Simulation summary

Within rev-vdW-DF2, an ordered monolayer of the alkyne C8H6 (Ge-H* + R-C≡CH → Ge-CH=CHR*, R = phenyl) on Ge(100)-(2×1), with one H on each dimer atom (3.13 molecules per nm², 2 per cell) (remark: not checked against measurements) is found to have an energy of reaction per attached molecule starting from the unfunctionalised substrate and the gas (negative if downhill) of -2.25 eV and a reaction energy per unit area relative to the uncoated surface and gas-phase molecules (negative = favorable) of -7.0 eV/nm².
Within optB88-vdW on rev-vdW-DF2 geometries, an ordered monolayer of the phosphonic acid C4H11O3P (R-PO(OH)2 → RPO3H* + ½ H2, R = butyl) on adsorbate-free Ta(110) surface (5.21 molecules per nm², 2 per cell) (remark: not checked against measurements; a proton has passed between the heads, so the equation gives their average form) is found to have an energy of reaction per attached molecule starting from the unfunctionalised substrate and the gas (negative if downhill) of -3.37 eV.
Within rev-vdW-DF2, an ordered monolayer of the phosphonic acid C2H7O3P (R-PO(OH)2 → RPO3H* + H*, R = ethyl, H* on a surface anion) on clean (001) surface of monoclinic WO3 (3.69 molecules per nm², 2 per cell) (remark: not checked against measurements; protons moved, so the layer isn't quite the equation's product) is found to have an energy of reaction per attached molecule starting from the unfunctionalised substrate and the gas (negative if downhill) of -2.10 eV and a reaction energy per unit area relative to the uncoated surface and gas-phase molecules (negative = favorable) of -7.8 eV/nm².
An ordered monolayer of the thiol C11H24S (R-SH → RS* + H*, R = undecyl, H* on a surface anion) on clean (001) surface of monoclinic HfO2 (2.53 molecules per nm², 2 per cell) was studied in r2SCAN+rVV10 on rev-vdW-DF2 geometries (remark: not checked against measurements; includes a rearrangement of the surface), where its energy of reaction per attached molecule starting from the unfunctionalised substrate and the gas (negative if downhill) equals -2.66 eV.
An ordered monolayer of the phosphonic acid C12H11O3P (R-PO(OH)2 → RPO3H* + H*, R = biphenyl-4-yl, H* on a surface anion) on bare Cu2O(111) (3.23 molecules per nm², 1 per cell) was studied in optB88-vdW on rev-vdW-DF2 geometries (remark: not checked against measurements; a non-stoichiometric surface may be more stable; includes a rearrangement of the surface), where its energy of reaction per attached molecule starting from the unfunctionalised substrate and the gas (negative if downhill) equals -3.26 eV.
An ordered monolayer of the alcohol C12H26O (R-OH → RO* + H*, R = dodecyl, H* on a surface anion) on clean anatase TiO2(101) surface (3.45 molecules per nm², 2 per cell) was studied in r2SCAN+rVV10 on rev-vdW-DF2 geometries (remark: not checked against measurements; protons moved, so the layer isn't quite the equation's product), where its energy of reaction per attached molecule starting from the unfunctionalised substrate and the gas (negative if downhill) equals -1.98 eV.
Within BEEF-vdW on rev-vdW-DF2 geometries, an ordered monolayer of the thiol C12H10S (R-SH → RS* + ½ H2, R = biphenyl-4-yl) on bare Cu(111) (4.55 molecules per nm², 2 per cell) (remark: not checked against measurements; without the metal adatoms that real thiolates bind) is found to have an energy of reaction per attached molecule starting from the unfunctionalised substrate and the gas (negative if downhill) of -1.11 eV.
Within r2SCAN+rVV10 on rev-vdW-DF2 geometries, an ordered monolayer of the thiol C6H6S (R-SH → RS* + ½ H2, R = phenyl) on pristine (100) face of TiN (3.74 molecules per nm², 1 per cell) (remark: not checked against measurements) is found to have an energy of reaction per attached molecule starting from the unfunctionalised substrate and the gas (negative if downhill) of -1.74 eV and a bare-substrate work function of 2.80 eV.
Within rev-vdW-DF2, an ordered monolayer of the carboxylic acid C11H5F17O2 (R-COOH → RCOO* + ½ H2, R = 1H,1H,2H,2H-perfluorodecyl) on adsorbate-free W(110) surface (2.83 molecules per nm², 1 per cell) (remark: not checked against measurements) is found to have an energy of reaction per attached molecule starting from the unfunctionalised substrate and the gas (negative if downhill) of -2.76 eV, a reaction energy per unit area relative to the uncoated surface and gas-phase molecules (negative = favorable) of -7.8 eV/nm² and a bare-substrate work function of 5.08 eV.
Within r2SCAN+rVV10 on rev-vdW-DF2 geometries, an ordered monolayer of the silanetriol C6H8O3Si (O-H* + R-Si(OH)3 → O-Si(OH)2R* + H2O, R = phenyl) on α-quartz SiO2(0001) surface with a geminal silanol density of 9.7 nm⁻² (4.87 molecules per nm², 2 per cell) (remark: not checked against measurements; the silanes aren't cross-linked; includes a rearrangement of the surface) is found to have an energy of reaction per attached molecule starting from the unfunctionalised substrate and the gas (negative if downhill) of -0.88 eV.
An ordered monolayer of the carboxylic acid C13H23F3O2 (R-COOH → RCOO* + ½ H2, R = 12,12,12-trifluorododecyl) on adsorbate-free Ru(0001) surface (4.54 molecules per nm², 2 per cell) was studied in r2SCAN+rVV10 on rev-vdW-DF2 geometries (remark: not checked against measurements), where its energy of reaction per attached molecule starting from the unfunctionalised substrate and the gas (negative if downhill) equals -2.56 eV and its bare-substrate work function equals 5.16 eV.
Within r2SCAN+rVV10 on rev-vdW-DF2 geometries, an ordered monolayer of the phosphonic acid C12H27O3P (R-PO(OH)2 → RPO3H* + H*, R = dodecyl, H* on a surface anion) on clean (-111) surface of monoclinic ZrO2 (4.51 molecules per nm², 2 per cell) (remark: not checked against measurements; a proton has passed between the heads, so the equation gives their average form) is found to have an energy of reaction per attached molecule starting from the unfunctionalised substrate and the gas (negative if downhill) of -3.68 eV.
An ordered monolayer of the silanetriol C12H28O3Si (O-H* + R-Si(OH)3 → O-Si(OH)2R* + H2O, R = dodecyl) on 4H-SiC(0001), with one OH on each top Si atom (3.49 molecules per nm², 2 per cell) was studied in rev-vdW-DF2 (remark: not checked against measurements; on the hexagonally stacked one of this polytype's two terraces; the silanes aren't cross-linked), where its energy of reaction per attached molecule starting from the unfunctionalised substrate and the gas (negative if downhill) equals -1.31 eV and its reaction energy per unit area relative to the uncoated surface and gas-phase molecules (negative = favorable) equals -4.6 eV/nm².
Within rev-vdW-DF2, an ordered monolayer of the phosphonic acid C12H27O3P (R-PO(OH)2 → RPO3* + H2, R = dodecyl) on adsorbate-free Co(0001) surface (3.81 molecules per nm², 1 per cell) (remark: not checked against measurements) is found to have an energy of reaction per attached molecule starting from the unfunctionalised substrate and the gas (negative if downhill) of -1.82 eV, a reaction energy per unit area relative to the uncoated surface and gas-phase molecules (negative = favorable) of -6.9 eV/nm² and a bare-substrate work function of 5.22 eV.
An ordered monolayer of the carboxylic acid C12H24O2 (R-COOH → RCOO* + H*, R = undecyl, H* on a surface anion) on pristine (0001) face of the α polymorph of Al2O3 (3.41 molecules per nm², 2 per cell) was studied in optB88-vdW on rev-vdW-DF2 geometries (remark: not checked against measurements), where its energy of reaction per attached molecule starting from the unfunctionalised substrate and the gas (negative if downhill) equals -3.62 eV.
An ordered monolayer of the thiol C18H38S (R-SH → RS* + ½ H2, R = octadecyl) on adsorbate-free Mo(110) surface (4.09 molecules per nm², 2 per cell) was studied in r2SCAN+rVV10 on rev-vdW-DF2 geometries (remark: not checked against measurements), where its energy of reaction per attached molecule starting from the unfunctionalised substrate and the gas (negative if downhill) equals -4.13 eV and its bare-substrate work function equals 4.77 eV.
Within optB88-vdW on rev-vdW-DF2 geometries, an ordered monolayer of the thiol C11H24S (R-SH → RS* + ½ H2, R = undecyl) on adsorbate-free Au(111) surface (3.92 molecules per nm², 2 per cell) (remark: not checked against measurements; without the metal adatoms that real thiolates bind; without the herringbone reconstruction) is found to have an energy of reaction per attached molecule starting from the unfunctionalised substrate and the gas (negative if downhill) of -1.73 eV.
An ordered monolayer of the phosphonic acid C8H19O3P (R-PO(OH)2 → RPO3H* + ½ H2, R = octyl) on adsorbate-free Ag(111) surface (3.97 molecules per nm², 2 per cell) was studied in BEEF-vdW on rev-vdW-DF2 geometries (remark: not checked against measurements), where its energy of reaction per attached molecule starting from the unfunctionalised substrate and the gas (negative if downhill) equals -1.23 eV and its bare-substrate work function equals 4.67 eV.